## WC-type zirconium monotelluride, -0.75% uniaxial strain parallel to [11-20]
r²SCAN results
DOS within ~0.2 eV of E_F: 0.142 states/eV per atom
strain energy: 0.402 meV atom⁻¹
uniaxial stress σ (positive in tension): -0.738 GPa